Calculated properties

Task: estimate the vdW-DF-cx result for a neutral silicon-site vacancy (site 2 of 2) in SnGe₃Si [Cm] (30-atom cell).
Answer: N(E) within ~0.4 eV of E_F 0.229 states/eV per atom

Task: estimate the PBEsol result for Hf4AgAu3Cu16 [P-43m].
Answer: N(E) within ~0.4 eV of E_F 0.428 states/eV per atom and ΔE_mix vs. F-43m HfAuCu₄ and F-43m HfAgCu₄ -0.858 meV/atom

Task: estimate the HISS result for a niobium atom occupying a tantalum lattice site (4-fold site) in Ta₅B₂Ge [Fmmm] (1 in 20).
Answer: N(E) within ~0.4 eV of E_F 0.232 states/eV per atom

Task: estimate the r²SCAN+rVV10 result for a tin atom occupying an aluminum lattice site (site 1 of 2) in MgZr₁₂Al₃ [P4/mmm] (1 in 6).
Answer: N(E) within ~0.4 eV of E_F 0.871 states/eV per atom

Task: estimate the mBEEF result for TaMoFe₄ [F-43m].
Answer: N(E) within ~0.4 eV of E_F 0.942 states/eV per atom, spin polarization ratio near the Fermi energy 3.17 % and highest spin moment of any atom 2.418 μ_B

Task: estimate the rVV10 result for a magnesium atom occupying an indium lattice site (site 2 of 2) in In₃Te₄ [R-3m] (1 in 12) (remark: doubtful).
Answer: N(E) within ~0.4 eV of E_F 0.335 states/eV per atom

Task: estimate the TM result for a phosphorus atom occupying a selenium lattice site in HfSeTe [C2/m] (1 in 12).
Answer: N(E) within ~0.4 eV of E_F 0.174 states/eV per atom

Task: estimate the HSE06 result for CaZn₂Ga₃ [P6/mmm].
Answer: N(E) within ~0.4 eV of E_F 0.295 states/eV per atom

Q: What does r2SCAN give for a neutral Sn vacancy (next to 3 La and 6 Mg) in MgLaSn [P31m] (27-atom cell)?
A: The N(E) within ~0.4 eV of E_F is 0.710 states/eV per atom.

Q: What does PBEsol give for a neutral carbon-site vacancy (next to 1 Mo and 3 Si) in W₂MoSiC₄ [P3m1] (32-atom cell)?
A: The N(E) within ~0.4 eV of E_F is 0.489 states/eV per atom.

Q: What does r2SCAN give for a neutral H interstitial in BaSr3Zn2 [C2/m] (36-atom cell)?
A: The N(E) within ~0.4 eV of E_F is 1.093 states/eV per atom.

Task: estimate the HSE06 result for LaZn₂GaGe [P4/nmm].
Answer: N(E) within ~0.4 eV of E_F 0.168 states/eV per atom